First-principles data

Compound & Space group & System & Functional & Mean atomic volume [A^3/atom] \\
\hline
Ni3In2Te2 & C2/m & +1.5% biaxial strain parallel to (100) & vdW-DF-C09 & 19.5 \\